Computed values

Ti7Nb2 [#187], +0.8% [0001] uniaxial strain / PET-OMat-S (machine-learned potential) / mean atomic volume 18 Å3/atom